* ZrPtPdIn (F-43m), neutral Pt-on-In antisite, 32-atom cell, from the pure elements: MACE-MPA-0 (machine-learned potential) defect formation enthalpy ΔHf 0.01 eV
* tetragonal Hf2Ge (I4/mcm, No. 140), vanadium-for-Ge substitution, 1 in 8: r2SCAN+SOC D(E) averaged from about 0.4 eV below to about 0.4 eV above EF 0.671 states/eV per atom
* cubic V3Al (Pm-3n, No. 223), Ge-for-Al substitution, 12.5% Ge: r²SCAN unit-cell parameter a 4.776 Å, mean dopant–neighbour distance over the 12 closest atoms 2.648 Å, change in average atomic volume -0.420 %
* orthorhombic Ca3InN3(001) (Cmcm, No. 63), 7.5 Å film: GGA-PBEsol VBM depth below vacuum 3.61 eV
* GeTe2, (001) film, about 12 Å thick, with S for the outermost Te: optB86b-vdW calculated smallest valence-to-conduction band gap at the same k-point 0.446 eV
* rhombohedral AsP3 (R3, No. 146), Sb-for-As substitution, 1 in 18: TM calculated largest energy gap near the Fermi level 1.135 eV, calculated energy gap between occupied and unoccupied states 1.135 eV
* cubic Mg7In (Fm-3m, No. 225), Pb-for-In substitution, 1 in 8: optB88-vdW D(E) averaged from about 0.4 eV below to about 0.4 eV above EF 0.391 states/eV per atom
* orthorhombic Ta6RhPt5 (Immm, No. 71), neutral Ta vacancy (next to 7 Pt, 1 Rh and 4 Ta), 36-atom cell, from the pure elements: SOGGA (remark: doubtful: it includes the strain energy of another functional's geometry) defect formation enthalpy ΔHf 2.96 eV
* orthorhombic Mg4La2PtPd (Amm2, No. 38): r2SCAN+SOC D(E) averaged from about 0.4 eV below to about 0.4 eV above EF 0.540 states/eV per atom
* trigonal La2Au3Zn6 (P31m, No. 157): BEEF-vdW D(E) averaged from about 0.4 eV below to about 0.4 eV above EF 0.609 states/eV per atom
* tetragonal Li4Al3GaSe8 (I-4m2, No. 119): r²SCAN (remark: doubtful) orientationally averaged effective hole mass (harmonic average) 1.032 m0
* rhombohedral LaSb5O12 (R-3m, No. 166): HISS calculated largest energy gap near the Fermi level 5.362 eV, calculated energy gap between occupied and unoccupied states 5.362 eV
* cubic W3Ge (Pm-3n, No. 223), neutral W vacancy, 32-atom cell: r²SCAN mean outward relaxation of the nearest neighbours around the defect -0.049 Å, maximum host-atom displacement 0.160 Å
* rhombohedral PtTe (R-3m, No. 166), P-for-Pt substitution, 1 in 14: rVV10 D(E) averaged from about 0.4 eV below to about 0.4 eV above EF 0.536 states/eV per atom
* monoclinic BaTiO3(110) (C2/c, No. 15), 15.1 Å film: r2SCAN+D3(BJ)-ATM γ_surf 0.59 J/m^2
* tetragonal TiPd2 (I4/mmm, No. 139), Sn-for-Pd substitution, 1 in 18: r2SCAN+SOC D(E) averaged from about 0.4 eV below to about 0.4 eV above EF 0.511 states/eV per atom
* monoclinic Hf4VS8Se2 (Cm, No. 8), two-dimensional structure, 2 layers: rVV10 D(E) averaged from about 0.2 eV below to about 0.2 eV above EF 0.288 states/eV per atom, spin polarization around the Fermi energy 93.69 %, max. atomic spin moment ms 1.084 μB
* Y8As3Te4S (R-3m), Cl substituting for Te (site 2 of 2), 25% Cl: r²SCAN D(E) averaged from about 0.4 eV below to about 0.4 eV above EF 0.381 states/eV per atom
* orthorhombic Ti2PtAl3(100) (Cmmm, No. 65), 9.5 Å film: r2SCAN+SOC work function 4.07 eV
* monoclinic Ru4Ni3 (C2/m, No. 12): PET-OMat-S (machine-learned potential) Voigt–Reuss–Hill shear modulus 119.7 GPa, aggregate Young's modulus Y (VRH) 309.1 GPa, isotropic Poisson ratio (VRH) 0.291, longitudinal wave velocity of the polycrystalline aggregate 6.087 km/s, transverse sound velocity vt of the polycrystalline aggregate 3.304 km/s, Debye temperature derived from elastic moduli 472.2 K
* rhombohedral In3Se(10-10) (R-3m, No. 166), 4.5 Å film: GGA-PBEsol D(E) averaged from about 0.2 eV below to about 0.2 eV above EF 0.267 states/eV per atom
* Sr4Sn2Bi5 (P2/m), (100) surface, 16.0 Å film: DFT-LDA work function 4.24 eV
* tetragonal ZrTi2Fe2Cu (I4mm, No. 107): DFT-LDA D(E) averaged from about 0.4 eV below to about 0.4 eV above EF 0.806 states/eV per atom, alloy formation enthalpy from the P4/mmm parent compounds Zr3Fe2Cu and Ti3Fe2Cu 33.00 meV/atom
* cubic Co4InO8 (F-43m, No. 216): PET-OMat-S (machine-learned potential) cell volume per atom 10.8 Å³/atom